Computed values

We ran HSE03 on a (110) slab of BiSnInMg (about 7 Å thick (on the ordered crystal's own axes)) and found that its calculated E_gap is 0.00 eV.
In experiments on Tb2O3 (Ia-3), the band gap is 3.8 eV. We ran PBEsol+SOC on Tb₂O₃ (terbium sesquioxide) (P3̄m1) and found that its calculated E_gap is 0.00 eV.
We ran HSE on Hf2NiSi2 (C2/m) and found that its calculated E_gap is 0.00 eV.
We ran HISS on the (100) surface of Ta2SnSe4 (Imm2) (8.5 Å film) and found that its calculated E_gap is 0.00 eV.
We ran N12-SX on Cs2NaScH6 (Fm-3m) and found that its calculated E_gap is 4.27 eV.
When a (100) slab of Al₂Zn₂Ca (about 8 Å thick, with Ga for the outermost Al) is calculated with r²SCAN, the calculated E_gap is 0.00 eV.
We ran SG4 on a (100) slab of WTi₂B₂ (about 9 Å thick (on the ordered crystal's own axes), with Zr for the outermost Ti) and found that its calculated E_gap is 0.00 eV.
We ran HSE on orthorhombic perovskite RhSmO₃ and found that its calculated E_gap is 2.40 eV.
When ZrTiPb₂O₆ (Pmm2) is calculated with HISS+SOC, the calculated E_gap is 3.65 eV.
We ran HSE12s on a (100) film of TiWCu (about 8 Å thick (on the ordered crystal's own axes)) and found that its calculated E_gap is 0.00 eV.
We ran HSE on the Ni₈Co₄Mn(100) surface (C2/m) (7.8 Å film) and found that its calculated E_gap is 0.00 eV.
When ZnAu₂Y₃ (P4/mmm) is calculated with HSEsol, the calculated E_gap is 0.00 eV.
When a 2D sheet of MgTeMoO₆ (P2₁2₁2) (1 layer) is calculated with rVV10, the calculated E_gap is 3.07 eV.
When NiSbO₄ (I4₁md) is calculated with HSE (remark: doubtful), the calculated E_gap is 0.72 eV.
When a (001) film of Ag2Cu3Al (about 13 Å thick (on the ordered crystal's own axes)) is calculated with GGA-PBEsol, the calculated E_gap is 0.00 eV.
We ran rev-vdW-DF2 on the MoHfGe(001) surface (Pnma) (12.4 Å film) and found that its calculated E_gap is 0.00 eV.
We ran HISS on a sheet of Mo3S2Se4 (Cm) (2 layers) and found that its calculated E_gap is 1.49 eV.
When Cu₃Pt₃Co (R3m) is calculated with r²SCAN, the calculated E_gap is 0.00 eV.
We ran r²SCAN+D3(BJ) on a sheet of Bi2Sb2STe5 (Cm) (2 layers) and found that its calculated E_gap is 0.67 eV.
We ran HISS on the (100) surface of RbMgBi (P4/nmm) (7.4 Å film) and found that its calculated E_gap is 0.93 eV.
When Hg₂Zn₂BeTe₅ (P1) is calculated with r²SCAN, the calculated E_gap is 1.13 eV.
We ran LDA on V₄TiTaHf₂Ge₄ (Amm2) and found that its calculated E_gap is 0.00 eV.
We ran r²SCAN on the Mo₂TaCN₂(112̄0) surface (P6̄m2) (7.2 Å film) and found that its calculated E_gap is 0.00 eV.
We ran HSE on PbBiHgHf₆ (P6̄) and found that its calculated E_gap is 0.00 eV.